Calculated properties

Crystal  System  Theory  Shortest H-Rh distance [Å]  Bader charge of the H solute [e]  Expansion normal to the boundary, relative to the clean one [Å]
H at the symmetric Σ9 (221)[1$\bar{1}$0] tilt GB in Rh (fcc)  interstitial, 1.15 solute atoms per nm²  r2SCAN meta-GGA  1.86  -0.09  0.02